Computed values

Calculations on a surface O atom (bonded to H and 2 Hf, and to Si of the adsorbate; 1.8 Å below the adsorbate-free surface's top heavy atom) beside intact adsorbed Si(OEt)4 on OH-terminated amorphous HfO2 (6.7 OH nm⁻²) (adsorbate coverage of 0.84 per nm²) with HSE06 ΔSCF on r²SCAN+rVV10 geometries (remark: its lab check passed, but had no case like this; one small patch, and a learned potential made the glass; a bond of the surface opens) yield a core-level O 1s binding energy (from the vacuum level of the adsorbate-free surface, calibrated to one measured line) of 537.28 eV and a core-level O 1s binding-energy shift (relative to the substrate's own line) of 2.93 eV.

With PBEsol ΔSCF on r²SCAN+rVV10 geometries, we obtain for a surface O atom (bonded to H and Si, and to Ga of the adsorbate; donating an H bond to O; level with the adsorbate-free surface's top heavy atom) beside the adsorbed product of the step O-GaMe2* + O3 → O-GaMe(CH2-OOOH)* (earlier: GaMe3 binds at O-H and loses Me as CH4) on α-cristobalite SiO2(101) with 4.9 Q³ silanols/nm² (adsorbate coverage of 0.61 per nm²) (remark: its lab check passed, but had no case like this; the product may have lower forms) a core-level O 1s binding energy (from the vacuum level of the adsorbate-free surface, calibrated to one measured line) of 539.18 eV and a core-level O 1s binding-energy shift (relative to the substrate's own line) of 1.24 eV.

Calculations on an O atom (in AlHO; bonded to H and Al) of the adsorbed product of the step (O)2AlMe* + H2O → (O)2Al(OH)* + CH4 (earlier: AlMe3 monomer binds at O-H and loses Me as CH4, then the grafted group loses Me as CH4 to another O-H) on hydroxylated α-Al2O3(0001), with 15.3 bridging OH per nm² (coverage 0.73 per nm²) with PBEsol ΔSCF on r²SCAN+rVV10 geometries (remark: its lab check passed, but had no case like this; the product may have lower forms) yield a core-level O 1s binding energy (from the vacuum level of the adsorbate-free surface, calibrated to one measured line) of 536.18 eV and a core-level O 1s binding-energy shift (relative to the substrate's own line) of 1.84 eV.